| crystal | symmetry | case | functional | remark | defect formation energy at mid-gap [eV] | thermodynamically stable charge state at EF = E_VBM + Eg/2 [e] | energy of formation for net charge +1 with the electron chemical potential at the VBM [eV] | energy of formation for net charge 0 with the electron chemical potential at the VBM [eV] | energy of formation for net charge -1 with the electron chemical potential at the VBM [eV] |
|---|---|---|---|---|---|---|---|---|---|
| Zn4SeS3 | No. 215 | N_{i} center, ordered structure, atoms exchanged with the bulk elements | hybrid DFT (HSE06) | a lower state may be missing; not checked against measurements | 3.66 | 0.00 | 2.71 | 3.66 | 5.74 |